Computed values

[DFT-PBEsol] HfGe3O8 (Immm): calculated smallest direct gap = 1.272 eV
[DFT (LDA)] CrV₂N₃ (Immm): net magnetic moment = 0.2 μB/atom
[vdW-DF-cx] WO3 (Pm-3m), -4.5% uniaxial strain along [001] (remark: doubtful): hole mass (harmonic mean over directions) = 1.652 m_e
[PW91] AlGaN2 (P3m1): formation energy = -0.9 eV/atom
[DFT-PBE] anti-Ruddlesden-Popper Sr₄P₂O (I4/mmm): calculated smallest direct gap = 1.300 eV
[MACE-MPA-0 (machine-learned potential)] Cs2LiInI6 (P4/mmm): bulk modulus = 11 GPa
[DFT-PBE] delta-HfH₂ (remark: doubtful; without LO-TO splitting): highest zone-center phonon frequency = 1240 cm-1
[optB88-vdW] SrBa₃O₄ (Pm3̄m): calculated band gap = 2.2 eV
[SevenNet-0 (machine-learned potential)] Sn2GeSi4 (R3m), +0.5% biaxial strain in the (0001) plane: energy relative to the unstrained cell = 0.305 meV/atom, mean in-plane stress, positive in tension = 0.399 GPa
[DFT (LDA)] Ti (I4/mmm): density of states within about 0.2 eV of the Fermi level = 2.038 states/eV per atom, mean Fermi velocity = 3.073 10⁵ m/s
[TPSS] Al₂AsSb (P4/mmm), at 1 GPa: density of states within about 0.2 eV of the Fermi level = 0.512 states/eV per atom
[DFT-PBEsol] Si₂GeO₆ (C2), +0.75% (001) biaxial strain: volume = 13 Å³/atom